{"compound": "corundum-type Ti2O3", "method": "HSE06 hybrid DFT", "bulk modulus in HSE06 [GPa]": 210, "shear modulus in HSE06 [GPa]": 110, "Young's modulus in HSE06 [GPa]": 280, "measured": "bulk modulus = 207.6 GPa (adiabatic), shear modulus = 94.51 GPa (α-Al2O3 type, 296 K, Hill average of single-crystal constants, ultrasonic pulse)"}
{"compound": "MgMnGe", "space_group": "P4/nmm", "method": "r2SCAN meta-GGA", "shear modulus [GPa]": 45, "Young's modulus [GPa]": 111}